{"compound": "amorphous In-Ga-Zn oxide (In:Ga:Zn = 5:1:6)", "system": "O atom (bonded to 1 In, 1 Ga and 1 Zn; 3.69 Å from the defect) at interstitial H (charge -1; as H on metal; nearest metals Zn at 1.6 Å, Zn at 1.7 Å, In at 3.1 Å, In at 3.4 Å and Zn at 3.4 Å)", "method": "r2SCAN meta-GGA", "remark": "such values missed their lab check; a learned potential made the glass; usually not the lowest form at this charge; includes a lasting rearrangement of the glass", "C_Q(¹⁷O) [MHz]": 4.27, "EFG asymmetry parameter η": 0.70}
{"compound": "the aqueous cleavage of the Ti-O bond of Ti(OH)3-OTi(OH)3 (a cluster model of TiO2) by two HF", "system": "3 further explicit waters, etchant at 1 mol/L, its parts already together, an alternative to the lowest path found, a path on which the metal first binds the new group", "method": "ωB97M-V/C-PCM//B3LYP-D4", "remark": "this method missed its lab check; the metal has fewer neighbors than in many solids, so may react far more easily than its film; the metal may hold too few waters; ωB97M-V's barriers on metals are below measured ones; forms with a further bridge, which can be much lower, were left out", "maximum Gibbs energy rise from the reactants or any minimum to a later transition state at 25 °C [kJ/mol]": 71.2}
{"compound": "H-decorated V_O near the interface between the (100) face of orthorhombic Hf0.5Zr0.5O2 and amorphous SiO2", "system": "1.8 Å into the orthorhombic Hf0.5Zr0.5O2 from interface 2", "method": "HSE06 hybrid DFT", "remark": "one site in one model; this method missed its lab check", "trap energy above the o-Hf0.5Zr0.5O2 valence band maximum, +1/-1 transition [eV]": 4.84}
{"compound": "In-N bond oxidation in an aqueous medium with Br2 as the oxidizing agent (InN represented by an InCl2(H2O)-NH2 cluster)", "system": "3 further explicit waters, etchant at 1 mol/L, multistep oxidation", "method": "ωB97M-V/SMD//B3LYP-D4", "remark": "this method missed its lab check; rough, as its top isn't a saddle; the metal has fewer neighbors than in many solids, so may react far more easily than its film; the metal may hold too few waters; ωB97M-V's barriers on metals are below measured ones", "ΔE‡_elec(gas) contribution to ΔG‡ (25 °C) [kJ/mol]": -79.9, "continuum solvation correction ΔΔG_solv to the free-energy barrier at 25 °C [kJ/mol]": 86.9, "ΔZPVE term in ΔG‡ (25 °C) [kJ/mol]": 3.2, "thermal enthalpy contribution to ΔG‡ at 25 °C [kJ/mol]": -2.2, "−TΔS contribution to ΔG‡ at 25 °C [kJ/mol]": 61.8}
{"compound": "(101) surface of α-cristobalite SiO2 with 4.9 Q³ silanols/nm²", "system": "band of the O-H stretch of weakly hydrogen-bonded OH bonded to Si (one mode per cell) at the reacting site before the step O-SiH2I* + H2O → O-SiH2(OH)* + HI (earlier: SiH2I2 binds at O-H and loses I as HI), 1.6 nm² cell", "method": "DFT (PBEsol)", "remark": "not checked against measurements; rough, from few k-points", "infrared band strength per cell, summed over the two in-plane axes [km/mol]": 670}
{"compound": "clean rutile GeO2(110) surface", "system": "etch step Cl2(g) → Cl (on 1 Ge) + Cl (on 1 O) (Cl2 breaking its Cl-Cl bond), 1.07 nm² cell", "method": "r2SCAN+rVV10", "remark": "sensitive to the slab's thickness", "barrier ZPE correction (referenced to the adsorbed initial state) [eV]": 0.00, "zero-point correction to the barrier measured from the separated reactants [eV]": 0.02, "ΔZPE for reactant adsorption [eV]": 0.02, "ZPE correction to the reaction energy (separated reactants → product) [eV]": 0.04}
{"compound": "interstitial H near the amorphous SiO2/β-Ga2O3(010) interface", "system": "1.6 Å into the amorphous SiO2 from interface 2, bonded to 1 O at charge +1, bonded to 1 Ga at charge -1, Fermi level at the VBM of β-Ga2O3, against H2 molecules", "method": "HSE06 hybrid DFT", "remark": "one site in one model; its depth differs with its charge; not checked against measurements", "formation energy, charge state -1 [eV]": 3.69}
{"compound": "initially bare Si(111), with adatoms and rest atoms (2×2), after adsorbing 2.6 I per nm²", "system": "reaction HI(g) → I(surface) + 1/2 H2(g), 1.53 nm² cell", "method": "HSE06//r2SCAN+rVV10", "remark": "r2SCAN+rVV10 missed its lab check on metals; a rebuilt layer, which a real surface needn't reach", "mean differential reaction energy over the range from zero to this coverage [eV]": -1.86}
{"compound": "diamond (carbon)", "system": "In_C, charge 0, spin 1/2, about C3v symmetry, nucleus: In with 12 C at 1.89 to 2.61 Å, part of the defect, 1.95 Å from the atom with the most spin", "method": "HSE06 hybrid DFT", "remark": "the isotropic part lacks core polarization", "A(¹¹⁵In) principal value (smallest in magnitude) [MHz]": -61.8, "indium-115 hyperfine tensor eigenvalue with the second-largest absolute value [MHz]": -515, "¹¹⁵In hyperfine A-tensor eigenvalue with the largest absolute value [MHz]": -515}
{"compound": "the reaction HCOOH* + F* → HCOO* + HF* on Rh(111) precovered with 9.9 F per nm²", "system": "1.01 nm² cell", "method": "rev-vdW-DF2", "remark": "this method missed its lab check on clean surfaces' barriers; only an estimate, as no saddle converged", "Ea relative to separately adsorbed reactants [eV]": 0.55}
{"compound": "reaction Cu(CH3)* + H* → Cu* + CH4* on Al/Cu-terminated θ-CuAl2(101)", "method": "harmonic transition-state theory on optB88-vdW//rev-vdW-DF2", "remark": "the same calculation in rev-vdW-DF2 missed its lab check on barriers", "log10 of the forward rate coefficient in s⁻¹ per surface site at 200 °C, for unit coverages of the reactants": 1.1, "log10 of the forward rate coefficient in s⁻¹ per surface site at 300 °C, for unit coverages of the reactants": 3.3, "log10 of the forward rate coefficient in s⁻¹ per surface site at 400 °C, for unit coverages of the reactants": 4.9, "log10(k_rev/s⁻¹) at 300 °C, per site at unit coverages": -2.5}
{"compound": "SiCl2CH3 on the Si/Ti-terminated C54 TiSi2(131) surface (a < b < c setting)", "method": "r2SCAN+rVV10//rev-vdW-DF2", "remark": "the same calculation in rev-vdW-DF2 missed its lab check; some starts fell apart, so it may be short-lived", "formation energy ΔEf with respect to gaseous CH4, SiH4, HCl and H2 [eV]": -3.46}
{"compound": "B1-phase Zn0.67Mg0.33O with Ga occupying 8.33% of the cation sites and 4.17% of the cation sites vacant for charge compensation", "system": "stress-free, one quasi-random Zn26Mg16Ga4O48 cell", "method": "r2SCAN+rVV10", "remark": "this method missed its lab check", "energy above the wurtzite phase [meV per formula unit]": -33.0}
{"compound": "uncovered AlN(10-10)", "system": "band of the symmetric N-C stretch of CH3 bonded to N (the higher in wavenumber of 2 such; 3 modes per cell) at the reacting site after the step Hf(NMe2)4 → Hf(NMe2)3* + NMe2*, 0.9 nm² cell", "method": "DFT (PBEsol)", "remark": "not checked against measurements; the product may have lower forms; rough, from few k-points", "infrared band strength per cell, summed over the two in-plane axes [km/mol]": 210}
{"compound": "non-crystalline Al2O3 carrying 7.2 OH per nm² of surface", "system": "C atom (in a molecule with no bond to the surface; bonded to H, 2 C and Ru; C-C 1.42 to 1.43 Å, C-Ru 2.19 Å; one of 2 alike) of intact adsorbed tricarbonyl(1,3-cyclohexadiene)ruthenium, coverage 0.90 per nm²", "method": "HSE06 ΔSCF on r2SCAN+rVV10 geometries", "remark": "its lab check passed, but had no case like this; one small patch, and a learned potential made the glass; the surface is metastable, as it has a lower form", "C 1s binding energy (referenced to the vacuum level of the adsorbate-free surface, calibrated to one measured line) [eV]": 290.73}
{"compound": "4H-carborundum", "space_group": "P63mc, hexagonal", "system": "complex formed by a vanadium-for-Si substitution and a F-for-C substitution, 4H polytype, charge 0, spin 1, on the hexagonal site of Si and the quasi-cubic site of C, about Cs symmetry, nucleus: V with 1 F at 1.95 Å and 3 C at 1.99 to 2.01 Å, part of the defect and with the most spin", "method": "PBEsol on HSE06 geometries", "remark": "not checked against measurements", "⁵¹V nuclear quadrupole coupling constant (NQCC) [MHz]": -4.57}
{"compound": "Ni2Al3", "space_group": "P-3m1", "system": "dissolved Ta, rich limits set by the pure elements or spontaneous vacancies, ignoring other compounds", "method": "RPBE on r2SCAN geometries", "remark": "the same calculation in r2SCAN missed its lab check; may not be converged with the cell's size; this route is in doubt", "activation energy for Ni-vacancy-mediated diffusion at equilibrium under Ni-rich conditions, referenced to the most stable site [eV]": 5.96, "activation energy for Ni-vacancy-mediated diffusion at equilibrium under Al-rich conditions, referenced to the most stable site [eV]": 2.00}
{"compound": "first transition state (TS1) along the pathway by which H3PO4 breaks the Si–O bond of SiF3-OSiH3 (a cluster representing SiO2) in water", "system": "no further explicit waters, etchant at 1 mol/L, associative path; at this point: Si-O forms", "method": "ωB97M-V/SMD//B3LYP-D4", "Wiberg bond index of the Si–O bond to the leaving group": 0.76, "IAO-derived charge of the silicon center [e]": 2.07, "leaving-oxygen IAO charge [e]": -1.02, "Wiberg index for the partially formed Si-O bond": 0.24}
{"compound": "O vacancy near the polar 4H-SiC/SiO2 interfaces (model 3)", "system": "0.6 Å into the amorphous SiO2 from interface 2, the C face, (000-1), of 4H-SiC against SiO2, at a site bonded to 1 C + 1 Si", "method": "HSE06 hybrid DFT", "remark": "one site in one model; one charge is only metastable; not converged with the cell's size; this method missed its lab check", "trap energy ET − EV for the +2/0 transition, with respect to the a-SiO2 valence band [eV]": 1.63, "CTL (+2/0) depth below the a-SiO2 CBM [eV]": 5.84, "(+1/0) charge transition level above the VBM of 4H-SiC [eV]": -1.67, "energy of the 4H-SiC CBM above the +1/0 transition level [eV]": 4.80, "trap energy ET − EV for the +1/0 transition, with respect to the a-SiO2 valence band [eV]": 0.95, "CTL (+1/0) depth below the a-SiO2 CBM [eV]": 6.52}
{"compound": "clean (100) surface of TiN", "system": "surface Ti atom (bonded to 5 N, and to N of the adsorbate; level with the adsorbate-free surface's top heavy atom; one of 3 alike) beside intact adsorbed Hf(NEtMe)4, coverage 0.56 per nm²", "method": "PBEsol ΔSCF on r2SCAN+rVV10 geometries", "remark": "its lab check passed, but had no case like this", "Ti 2p3/2 BE shift from the substrate signal [eV]": 0.13}
{"compound": "thermal ALD of WSi2 on Si-terminated tetragonal WSi2(112) from WOCl4, then SiH3Cl", "system": "doses: 10 Pa for 2 s then 100 Pa for 10 s, with 5 s purges", "method": "a mean-field microkinetic model on rev-vdW-DF2 (worse than guessing on published processes)", "remark": "this model missed its lab check; some by-products' volatility is assumed; saturation is unsure, as dense layers rebuild the surface; no growth of WSi2, with solid SiO2 favoured; that may be false, as this functional puts deposition too far uphill", "net per-cycle Si growth at 400 °C [atoms/nm²]": 0.0064, "net per-cycle W growth at 400 °C [atoms/nm²]": 0.00}
{"compound": "sphalerite zinc telluride", "system": "Sn_Zn, neutral, Sn relaxed off the site, like an interstitial beside a vacancy, 1e20 defects/cm³", "method": "PBEsol (partly with r2SCAN force constants) + T-matrix and Boltzmann transport", "remark": "the same calculation in r2SCAN missed its lab check", "lattice thermal conductivity suppression (1 − κL/κL,0) at 300 K [%]": 62, "excess thermal resistivity at 300 K [m K/kW]": 77}
{"compound": "amorphous HfO2 with 6.7 OH per nm²", "system": "Cl atom (bonded to Si; accepting 2 H bonds from O) of intact adsorbed SiH3Cl, coverage 0.84 per nm²", "method": "r2SCAN ΔSCF on r2SCAN+rVV10 geometries", "remark": "its lab check passed, but had no case like this; one small patch, and a learned potential made the glass; at best metastable, as a reacted form is lower", "Cl 2p3/2 binding energy (referenced to the vacuum level of the adsorbate-free surface, calibrated to one measured line) [eV]": 202.75}
{"compound": "N2 adsorbed on Mo(110) already carrying 1.7 C6H6 adsorbates per square nanometre", "system": "1.75 nm² cell", "method": "RPBE//rev-vdW-DF2", "remark": "the same calculation in rev-vdW-DF2 missed its lab check on clean surfaces; the clean surface's cell may differ in width", "weakening of adsorption relative to the clean surface (positive if weaker) [eV]": 0.01}